First-principles data

formula	system	method	O 2p contribution to the orbital from which the electron is removed in vertical ionisation [%]	N 2p contribution to the orbital from which the electron is removed in vertical ionisation [%]	rms radius of the orbital vacated by ionization without geometry relaxation [Å]
gaseous N2O	name: nitrous oxide	ωB97M-V//ωB97X-D3(BJ)	62	37	1.3